Calculated properties

Compound & Symmetry & Theory & Remark & ΔH$_{mix}$ relative to Cs$_3$Rb$_2$CuSb$_2$ (R$\bar{3}$m) and Cs$_3$Rb$_2$CuBi$_2$ (R$\bar{3}$m) [meV/atom] \\
\hline
Cs$_3$Rb$_2$CuBiSb & R3m, No. 160 & PBE0 & doubtful: it includes the strain energy of another functional's geometry & 0.510 \\